DFT results

2H-WSe2 (P63/mmc), H on Se's site | DD-RSH-CAM | nearest-neighbor H-W distance (charge state +1): 2.06 Å | displacement of H from the lattice site in charge state +1: 0.70 Å | nearest-neighbor H-W distance (charge state 0): 2.02 Å | displacement of H from the lattice site in charge state 0: 0.75 Å | nearest-neighbor H-W distance (charge state -1): 2.03 Å | displacement of H from the lattice site in charge state -1: 0.79 Å